Simulation summary

## Ga$_{2}$AlInO$_{6}$ (R3, rhombohedral)
PBE+D3 results
formation energy: -2.06 eV/atom

## beryllium dichloride (P$\bar{3}$m1, trigonal), ultrathin sheet, 3 layers thick
r2SCAN+D3(BJ) results
remark: doubtful
mean spacing of the layers: 5.730 Å